DFT results

Within TASK, W on Hf's site near the interface of monoclinic HfO2(001) on amorphous SiO2 (1.1 Å into monoclinic HfO2 from interface 2, site bonded to 7 O) (remark: one site in one model; includes a wider rearrangement of the stack; the same calculation in HSE06 missed its lab check) is found to have a transition level above valence band of monoclinic HfO2 (-1/-2) of 5.38 eV and a transition level above valence band of monoclinic HfO2 (-2/-3) of 5.19 eV.
Within transition-state theory on rev-vdW-DF2//r²SCAN+rVV10, the reaction CH3Cl(g) → CH3* + Cl* (dissociative adsorption) at the two atoms of one dimer (bare Si and bare Si) on otherwise H-terminated 3C-SiC(001)-(2×1) surface (in-plane supercell area 1.52 nm²) (remark: r2SCAN+rVV10 missed its lab check on barriers) is found to have a log10 of the rate of crossing the barrier in s⁻¹ (from the gas at 1 Torr, per free site, 1100 °C) of 3.9, a log10 of the rate of crossing the barrier in s⁻¹ (from the gas at 1 Torr, per free site, 1350 °C) of 3.9, a log10 of the rate of crossing the barrier in s⁻¹ (from the gas at 1 Torr, per free site, 1600 °C) of 4.0, a log10 of the rate constant of crossing the barrier in s⁻¹ (from the adsorbed state, 1100 °C) of 12.1, a log10 of the rate constant of crossing the barrier in s⁻¹ (from the adsorbed state, 1350 °C) of 12.4 and a log10 of the rate constant of crossing the barrier in s⁻¹ (from the adsorbed state, 1600 °C) of 12.6.
the vapor-phase ligand metathesis of ReF6 with TiCl4 giving ReClF5 and TiCl3F was studied in PW6B95-D3(BJ)//ωB97X-D3(BJ) (remark: not checked against measurements; strong spin-orbit coupling is left out), where its transition-state enthalpy at 298 K (relative to the separated reactants, doublet path, step 1 of 2) equals 50.9 kJ/mol.
a single Mn adatom at an A step (with a square microfacet) of Mg(0001) was studied in transition-state theory on PBEsol with r²SCAN+rVV10's prefactor (remark: the same calculation in r2SCAN+rVV10 missed its lab check on barriers; the adatom is metastable, as it's lower once it enters or rearranges the surface), where its rate per path of descending the step by a hop (25 °C) equals 9.6e+07 s⁻¹, its rate per path of descending the step by a hop (100 °C) equals 7e+08 s⁻¹, its rate per path of descending the step by a hop (250 °C) equals 6.8e+09 s⁻¹ and its rate per path of descending the step by a hop (400 °C) equals 2.4e+10 s⁻¹.